DFT results

r2SCAN gives the (001) facet of SrCrO₄ (strontium chromate) [P2₁/c] (terminated by O over 2 O) a filled surface-state level above Ev of 0.23 eV and a direction-averaged surface stress (tensile positive) of 1.0 N/m.

r²SCAN+U predicts that the (011̄2) facet of BaNi₂V₂O₈ (barium nickel vanadate) [R3̄] (terminated by O over Ni) has a filled surface-state level above Ev of 0.14 eV and a direction-averaged surface stress (tensile positive) of 0.4 N/m.

r2SCAN predicts that the (010) surface of CsSbO2 [C2/c] (ending in Cs over Sb) has a filled surface-state level above Ev of 0.14 eV and a direction-averaged surface stress (tensile positive) of 0.5 N/m.

r2SCAN gives the (110) facet of TiSiO₄ (titanium orthosilicate) [F4̄3m] (terminated by O over TiSiO₂) a filled surface-state level above Ev of 0.96 eV, an empty surface state depth below EC of 0.13 eV and a direction-averaged surface stress (tensile positive) of -0.5 N/m.

r²SCAN+U gives the (010) surface of Ba3Mo2O2(PO4)4 [P-1] (ending in O over O and Ba2O2) a filled surface-state level above Ev of 0.24 eV and a direction-averaged surface stress (tensile positive) of -0.1 N/m.

r²SCAN+U predicts that the (001) surface of CrSb(PO4)2 [P21/m] (ending in O over P) has a filled surface-state level above Ev of 0.60 eV and a direction-averaged surface stress (tensile positive) of 0.7 N/m.

r²SCAN+U gives a Ba₂MnSi₂O₇(110) slab [C2/c] (terminated by O over O and BaSi) a filled surface-state level above Ev of 0.33 eV, an empty surface state depth below EC of 0.29 eV and a direction-averaged surface stress (tensile positive) of 0.7 N/m.

r2SCAN predicts that a double perovskite NaBa₂ReO₆(110) slab (terminated by 2 O over NaBa₂ReO₂) has a filled surface-state level above Ev of 0.33 eV and a direction-averaged surface stress (tensile positive) of 0.1 N/m.

r²SCAN+U predicts that an InCrO₄(112) slab [Cmcm] (terminated by O over O, O, O and Cr) has a filled surface-state level above Ev of 0.11 eV and a direction-averaged surface stress (tensile positive) of 1.4 N/m.

r2SCAN gives a La₂ScCrS₆(010) slab [P2₁/c] (terminated by S over S and La) a filled surface-state level above Ev of 0.29 eV and a direction-averaged surface stress (tensile positive) of 0.4 N/m.

r2SCAN gives a Ba₂MgSeO₆(210) slab [Fm3̄m] (terminated by a half layer of Ba₂O₂ over O) a filled surface-state level above Ev of 0.73 eV and a direction-averaged surface stress (tensile positive) of -0.5 N/m.

r²SCAN+U+rVV10 predicts that the (133) facet of CsWCl₆ (cesium hexachlorotungstate(V)) [C2/c] (terminated by 2 Cl (out of CsWCl₆) over CsWCl₄ (out of CsWCl₆) and CsWCl₆) has a filled surface-state level above Ev of 0.14 eV and a direction-averaged surface stress (tensile positive) of 0.0 N/m.

r²SCAN+U gives an orthorhombic perovskite lanthanum chromite(001) slab (terminated by 2 O over O) a filled surface-state level above Ev of 0.12 eV, an empty surface state depth below EC of 0.68 eV and a direction-averaged surface stress (tensile positive) of 1.0 N/m.

r2SCAN gives a Li₄Ga₃Si₃O₁₂Br(110) slab [P4̄3n] (terminated by a half layer of Li₂Br over O) a filled surface-state level above Ev of 1.30 eV, an empty surface state depth below EC of 0.25 eV and a direction-averaged surface stress (tensile positive) of -0.5 N/m.

r2SCAN predicts that a rock-salt magnesium oxide(110) slab (terminated by a half layer of MgO over MgO) has a filled surface-state level above Ev of 0.13 eV, an empty surface state depth below EC of 1.67 eV and a direction-averaged surface stress (tensile positive) of 1.1 N/m.

r²SCAN+U gives a Ca₂CoSi₂O₇(110) slab [P4̄2₁m] (terminated by a half layer of Co over 2 O) a filled surface-state level above Ev of 0.17 eV, an empty surface state depth below EC of 0.61 eV and a direction-averaged surface stress (tensile positive) of 1.0 N/m.

r2SCAN gives a X1-LSO(100) slab (terminated by O over LuO) a filled surface-state level above Ev of 0.33 eV, an empty surface state depth below EC of 0.20 eV and a direction-averaged surface stress (tensile positive) of 0.6 N/m.

r2SCAN gives the (100) surface of Nb9VO25 [I-4] (ending in half a plane of O over NbO2) a filled surface-state level above Ev of 0.12 eV and a direction-averaged surface stress (tensile positive) of 2.6 N/m.

r²SCAN+rVV10 predicts that a Ba₄In₂Te₂S₅(001) slab [P4/mbm] (terminated by a half layer of Te over In) has a filled surface-state level above Ev of 0.54 eV, an empty surface state depth below EC of 0.22 eV and a direction-averaged surface stress (tensile positive) of 0.1 N/m.

r2SCAN predicts that a CuIrSiS₄(110) slab [Imma] (terminated by a half layer of Cu over 2 S) has a filled surface-state level above Ev of 0.26 eV and a direction-averaged surface stress (tensile positive) of 0.3 N/m.

r²SCAN+rVV10 predicts that a C₈H₁₂Li₂N₂O₁₃(010) slab [P2₁/m] (terminated by 2 H over C₂HO₂) has a filled surface-state level above Ev of 0.33 eV and a direction-averaged surface stress (tensile positive) of 0.3 N/m.

r²SCAN+rVV10 predicts that a C₂₄H₂₈B₂CaN₁₆O₂(11̄1) slab [P1̄] (terminated by H (out of CH₂) over CN (out of C₂H₂N), H, C₂H₂N, CH₂ (out of C₂H₂N), H, C₂N, H, CH (out of CH₂) and HO) has a filled surface-state level above Ev of 0.83 eV and a direction-averaged surface stress (tensile positive) of 0.0 N/m.

r²SCAN+U predicts that an AlVSbO₆(110) slab [P4₂nm] (terminated by 3 O over Al₂V₂Sb₂O₆) has a filled surface-state level above Ev of 0.88 eV, an empty surface state depth below EC of 0.10 eV and a direction-averaged surface stress (tensile positive) of 1.4 N/m.

r²SCAN+rVV10 gives a Ba₂SnS₄(110) slab [Ama2] (terminated by S over S and S) a filled surface-state level above Ev of 0.14 eV and a direction-averaged surface stress (tensile positive) of 0.5 N/m.